First-principles data

## hydroxylated α-cristobalite SiO2(101) with 4.9 single silanols per nm², reaction O-VO(OiPr)2* → O-VO(OH)(OiPr)* + MeCH=CH2 (alkene elimination; following O-H* + VO(OiPr)3 → O-VO(OiPr)2* + iPrOH; the grafted V is bonded to one O of the surface), 1.63 nm² cell
transition-state theory on rev-vdW-DF2//r²SCAN+rVV10 results
remark: not checked against measurements
base-10 logarithm of the barrier-crossing rate constant in s⁻¹ at 100 °C: -8.2
base-10 logarithm of the barrier-crossing rate constant in s⁻¹ at 200 °C: -3.6
base-10 logarithm of the barrier-crossing rate constant in s⁻¹ at 300 °C: -0.5
base-10 logarithm of the barrier-crossing rate constant in s⁻¹ at 400 °C: 1.6